DFT results

According to r2SCAN+rVV10//rev-vdW-DF2, the reaction MoOI* → MoI* + O* on Si-terminated tetragonal MoSi2(112) (remark: this method puts whole depositions too far uphill) has a reaction energy (each species adsorbed separately) of 0.02 eV.
According to RPBE//rev-vdW-DF2, surface decomposition of Ta(C₂H₅)Cl₄* to Ta(C₂H₄)Cl₄* + H* on the Al termination of Al₃Ta(110) (remark: this method puts whole depositions too far uphill) has a reaction energy (each species adsorbed separately) of 0.54 eV.
At the r2SCAN+rVV10//rev-vdW-DF2 level, H abstraction from adsorbed SiH₂OC(CH₃)(CHC(CH₃)(O)), giving SiHOC(CH₃)(CHC(CH₃)(O))* + H*, on Si-terminated CoSi₂(111) (remark: not checked against measurements) shows a reaction energy (each species adsorbed separately) of -0.41 eV.
According to rev-vdW-DF2//r2SCAN+rVV10, the reaction hexyne → C6H10* (in which its C bonds to the surface's O; hexyne = 3-hexyne) on amorphous MoO₃ with 4.1 × 10¹⁴ OH/cm² (model of Mo native oxide) (1.46 nm² surface unit cell) (remark: not checked against measurements; one patch of a glass that a learned potential made; the path was followed in a higher electronic state) has a reaction energy (from the separated reactants to the adsorbed products) of -1.60 eV.